compound	symmetry	method	result
AlZnCo2	P4/mmm	DFT-r2SCAN	absorption cross section per particle volume (C_abs/V) for a small sphere immersed in water, 400 to 700 nm 17 μm²/μm³; absorption cross section per particle volume (C_abs/V) for a small sphere immersed in water, 700 to 1350 nm 5.0 μm²/μm³
GaPtRuFe	F-43m	DFT-r2SCAN	normalized volume derivative of the magnetic moment, (V/M)(dM/dV) 0.43; bulk modulus of elasticity 221 GPa
PdBa4P2	I-42d	r2SCAN+rVV10	distance between the nearest barium and phosphorus atoms 3.16 Å; distance between the nearest barium and palladium atoms 3.24 Å
Al2RhNi8Nb	P4/mmm	DFT-r2SCAN	free-carrier plasma frequency 2.61 eV; RMS Fermi velocity 2.12 ×10⁵ m/s; interconnect figure of merit ρλ 19.0 ×10⁻¹⁶ Ω m²; minimum unscreened plasma frequency 2.48 eV; highest plasma frequency ωp in any direction 2.67 eV; resistivity × MFP along the best axis 18.6 ×10⁻¹⁶ Ω m²
In5Mg2Ca	I4/mmm	DFT-r2SCAN	atomic volume 24.3 Å³/atom
Y4Co2In5	P2/m	DFT-r2SCAN	NN Co–Co separation 2.37 Å; distance between the nearest yttrium and cobalt atoms 2.86 Å; distance between the nearest cobalt and indium atoms 2.93 Å; NN In–In separation 3.00 Å
CuAgNa2F8	P-1	DFT-r2SCAN	hole effective mass at 2 degrees from the crystallographic c direction 1.3 m0; hole effective mass at 7° from [1−10] 21 m0; hole effective mass at 12° from [110] 39 m0
tetragonal TiSrO3	I4/mcm	DFT-r2SCAN	3d-projected electron count per Ti site in the occupied bands 2.0; barycentre of the filled part of the Ti 3d band referenced to the valence band edge Ev -3.35 eV; 2p-projected electron count per O site in the occupied bands 5.1; barycentre of the filled part of the O 2p band referenced to the valence band edge Ev -2.26 eV